Simulation summary

RPBE gives the (011) facet of orthorhombic Ni6Ge3Sb [Amm2, orthorhombic] an E_ad of H using RPBE of -0.44 eV, an E_ad of S using RPBE of -1.01 eV and a DFT-RPBE ΔΔE_ads(H − S) of 0.58 eV.
RPBE gives TiPt6Sn [P4/mmm] an E_ad of H using RPBE of -0.54 eV, a *CO adsorption energy ΔE from RPBE of -1.41 eV and a relative adsorption energy E_ad(H) − E_ad(CO) at the RPBE level of 0.86 eV.
RPBE gives the (10-11) facet of rhombohedral potassium molybdenum sulfide (KMo6S8) [R-3, rhombohedral] an E_ad of H using RPBE of 0.24 eV.
RPBE gives cubic Zn6Ru9GeSb8 [Fm-3m, cubic] an E_ad of H using RPBE of -0.72 eV.
RPBE gives the (010) facet of monoclinic calcium tantalum nitride (Ca2TaN3) [C2/c, monoclinic] an E_ad of H using RPBE of 0.00 eV.
RPBE predicts that the (11-20) facet of trigonal intermetallic Rh5CuIn6 [P-3m1, trigonal] has an E_ad of H using RPBE of -0.19 eV.
RPBE gives the (102) facet of orthorhombic iridium tin antimonide (Ir4SnSb3) [Pmmn, orthorhombic] (slab: large) an E_ad of H using RPBE of -0.52 eV, an E_ad of S using RPBE of -0.65 eV and a DFT-RPBE ΔΔE_ads(H − S) of 0.14 eV.
RPBE gives the (001) facet of tetragonal intermetallic Zr2Cd3 [I4/mmm, tetragonal] (slab: large) an E_ad of H using RPBE of 0.31 eV, a *OH adsorption energy ΔE from RPBE of 0.18 eV and a relative adsorption energy E_ad(H) − E_ad(OH) at the RPBE level of 0.13 eV.
RPBE predicts that the (001) facet of tetragonal uranium ruthenium silicide (URu2Si2) [I4/mmm, tetragonal] has an E_ad of H using RPBE of -0.21 eV.
RPBE gives the (001) facet of tetragonal intermetallic CsPt5Ga8 [P4/mmm, tetragonal] (remark: relaxed again to a volume 9% larger than its try's) an E_ad of H using RPBE of -0.05 eV.
RPBE gives the (001) facet of tetragonal yttrium protactinium antimonide (YPaSb2) [P4/nmm, tetragonal] (slab: large) an E_ad of H using RPBE of 0.66 eV, a *CO adsorption energy ΔE from RPBE of -0.53 eV and a relative adsorption energy E_ad(H) − E_ad(CO) at the RPBE level of 1.19 eV.
RPBE predicts that trigonal palladium sulfide (Pd2S) [P-3m1, trigonal] (remark: +0.10 eV on another face) has an E_ad of H using RPBE of -0.26 eV.
RPBE gives the (0001) facet of trigonal platinum telluride (Pt7Te13) [P3, trigonal] an E_ad of H using RPBE of 0.00 eV.
RPBE predicts that the (211) facet of orthorhombic tungsten cobalt boride (W2CoB2) [Immm, orthorhombic] has an E_ad of H using RPBE of -0.61 eV, an E_ad of N using RPBE of -1.01 eV and a DFT-RPBE ΔΔE_ads(H − N) of 0.40 eV.
RPBE predicts that the (010) facet of orthorhombic niobium gallium germanide (NbGaGe) [Cmcm, orthorhombic] has an E_ad of H using RPBE of 0.00 eV.
RPBE gives the (10-11) facet of rhombohedral hafnium molybdenum sulfide (HfMo6S8) [R-3, rhombohedral] an E_ad of H using RPBE of 0.66 eV.
RPBE predicts that the (0001) facet of hexagonal intermetallic Ni3SnBi2 [P63/mmc, hexagonal] (slab: large) has an E_ad of H using RPBE of 0.16 eV.
RPBE predicts that the (0001) facet of trigonal copper arsenide (Cu11As) [P-3m1, trigonal] (remark: relaxed again to a volume 8% larger than its try's) has an E_ad of H using RPBE of -0.08 eV, a *CH3 adsorption energy ΔE from RPBE of 1.27 eV and a relative adsorption energy E_ad(H) − E_ad(CH3) at the RPBE level of -1.35 eV.
RPBE predicts that orthorhombic strontium tin oxide (Sr2SnO4) [Pbam, orthorhombic] has an E_ad of H using RPBE of -0.03 eV.
RPBE predicts that the (001) facet of monoclinic intermetallic Rh2In2Sn [P21/m, monoclinic] (slab: large) has an E_ad of H using RPBE of -0.18 eV, an E_ad of S using RPBE of -0.60 eV and a DFT-RPBE ΔΔE_ads(H − S) of 0.42 eV.
RPBE predicts that the (10-1) surface of AcN2 [C2/c] has an E_ad of H using RPBE of 0.09 eV.
RPBE predicts that the (0001) facet of hexagonal intermetallic Ni5Cu6Ga [P63, hexagonal] has an E_ad of H using RPBE of -0.17 eV.
RPBE predicts that the (011) surface of orthorhombic NiGe [Pnma] (slab: large) has an E_ad of H using RPBE of 0.01 eV, an E_ad of S using RPBE of -0.60 eV and a DFT-RPBE ΔΔE_ads(H − S) of 0.60 eV.
RPBE gives the (001) facet of orthorhombic intermetallic Ni3InBi [Pnma, orthorhombic] (slab: large) an E_ad of H using RPBE of -0.61 eV, an E_ad of Cl using RPBE of -1.01 eV and a DFT-RPBE ΔΔE_ads(H − Cl) of 0.40 eV.